Computed values

Calculations on Ti5Ag3 in P-4m2 with EAM (force field) yield a volume per atom of 18.2 A^3/atom. With GLLB-SC, we obtain for SiGeN$_{2}$O in P1 a calculated energy band gap of 5.82 eV.